First-principles data

| crystal | space group | functional | volume [Å³/atom] |
|---|---|---|---|
| orthorhombic CaSc₂Cu₄Si₄ | Immm, orthorhombic | r2SCAN | 15.6 |
| orthorhombic La₆Ni₂Cu | Immm, orthorhombic | r2SCAN | 28.0 |
| C9H10N3O9Sm | P-1 | r2SCAN+rVV10 | 10.0 |
| Nb6MnAl2 | P-62m | r2SCAN | 17.0 |
| tetragonal Sc₂ZrAgN | P4/mmm, tetragonal | r2SCAN | 17.4 |
| tetragonal Ca₂MgPd₄Ga₃ | P4̄m2, tetragonal | r2SCAN | 19.0 |
| hexagonal Rb₃Sb | P6₃/mmc, hexagonal | r2SCAN+rVV10 | 47.9 |
| monoclinic In₇Ga₂Sn₂ | C2/m, monoclinic | r2SCAN | 25.4 |
| tetragonal YCu₄Zn₈ | I4/mmm, tetragonal | r2SCAN | 14.2 |
| monoclinic VMoPt₆ | C2/m, monoclinic | r2SCAN | 15.0 |
| RbNaTiS3 | Cmcm | r2SCAN+rVV10 | 25.6 |
| triclinic KNaB₁₂H₁₂ | P1, triclinic | r2SCAN | 10.1 |
| cubic Rb₆CdBr₈ | Fm3̄m, cubic | r2SCAN+rVV10 | 41.1 |
| monoclinic HoCrBr₆ | C2, monoclinic | r2SCAN+U+rVV10 | 30.1 |
| orthorhombic Ba₂SnTeS₅ | Cmc2₁, orthorhombic | r2SCAN+rVV10 | 27.9 |
| rhombohedral Ca₈AsP₃I₄ | R3̄m, rhombohedral | r2SCAN+rVV10 | 29.5 |